crystal & space group & theory & remark & mixing energy relative to Bi$_{6}$Te$_{5}$Se and Sb$_{6}$Te$_{5}$Se in the P3m1 structure [meV per atom] \\
\hline
ordered BiSb$_{2}$Te$_{2.5}$Se$_{0.5}$ & #156 & PBE+D3(BJ) & - & 8.079 \\
Bi$_{5}$SbTe$_{5}$Se & #156 & SevenNet-l3i5 (machine-learned potential) & doubtful: it includes the strain energy of another functional's geometry & 5.426 \\